First-principles data

Calculations on MoRuB4 [Pmmn] (spin-orbit: if heavy) with r²SCAN yield a resistivity at 300 K of a square wire 8 nm wide in r2SCAN, with any correction for spin-orbit coupling of 10.9 μΩ cm.
Calculations on ScZr2N3 [#129] (spin-orbit: if heavy) with r²SCAN yield a resistivity at 300 K of a square wire 8 nm wide in r2SCAN, with any correction for spin-orbit coupling of 23.9 μΩ cm.
With r²SCAN, we obtain for Rh3ZnGa2 [P4/mmm] (spin-orbit: if heavy) a resistivity at 300 K of a square wire 8 nm wide in r2SCAN, with any correction for spin-orbit coupling of 27.6 μΩ cm.
Calculations on Zr5Al2SiN [#9] with r²SCAN yield a resistivity at 300 K of a square wire 8 nm wide in r2SCAN, with any correction for spin-orbit coupling of 144.6 μΩ cm, a Drude lifetime of the electrons at 300 K in r2SCAN, with any correction for spin-orbit coupling of 4.6 fs, a phonon-limited resistivity at 77 K by Ziman's formula in r2SCAN, with any correction for spin-orbit coupling of 42.15 μΩ cm, a plasma energy in r2SCAN, with any correction for spin-orbit coupling of 2.26 eV, a rise of the phonon-limited resistivity with temperature at 300 K in r2SCAN, with any correction for spin-orbit coupling of 0.351 % per K and a ratio of the highest to the lowest resistivity by direction in r2SCAN, with any correction for spin-orbit coupling of 2.33.
Calculations on CoGaAs [#216] (spin-orbit: if heavy) with r²SCAN yield a resistivity at 300 K of a square wire 8 nm wide in r2SCAN, with any correction for spin-orbit coupling of 38.1 μΩ cm.
Calculations on Sc8C3S5 [#166] (spin-orbit: if heavy) with r²SCAN yield a resistivity at 300 K of a square wire 8 nm wide in r2SCAN, with any correction for spin-orbit coupling of 54.0 μΩ cm.